Within WC, a neutral native tantalum interstitial in barium nickel tantalum oxide Ba₃NiTa₂O₉ (space group No. 164) (periodic cell with 30 atoms) (remark: doubtful: the moment doesn't fit the electron count, so bands are partly filled on this k-mesh) is found to have a net spin magnetization integrated over the cell of 1.84 μB and a highest spin moment of any atom of 1.355 μB. intermetallic NiPt₂Fe₃ (space group No. 12) was studied in EAM (force field), where its compression modulus equals 182 GPa. The (001) surface plane of zinc tin oxide ZnSnO₃ (space group No. 12) (23.0 Å thick layer) was studied in MACE-MPA-0 (machine-learned potential), where its E_surf equals 0.84 J/m2. Within GGA-PBE, a neutral indium vacancy (site 2 of 2) in scandium indium aluminum nitride Sc₃In₂AlN₆ (space group No. 156) (36-site supercell, all Δμ = 0 relative to the elemental phases) is found to have an energy of formation of 6.05 eV. A neutral tellurium-on-magnesium antisite in Mg₃O₆Te (space group No. 148) (periodic cell with 40 atoms) was studied in GGA-PBEsol, where its average outward breathing displacement of the defect's nearest neighbours equals 0.215 Å and its largest displacement magnitude among host-lattice atoms equals 0.437 Å. Pb3Se2Te (space group C2/c) was studied in HSE, where its calculated band gap Eg equals 0.96 eV. Within GGA-PBEsol, the (11-20) surface of HfWC (space group P3m1) (7.7 Å film) is found to have a density of states N(E) averaged over approximately EF ± 0.2 eV of 0.696 states/eV per atom. Within PBEsol+D3(BJ), a neutral H interstitial in LiMgN (space group Pnma) (24-atom cell, from the pure elements) (remark: doubtful: it includes the strain energy of another functional's geometry) is found to have an energy of formation of 1.68 eV.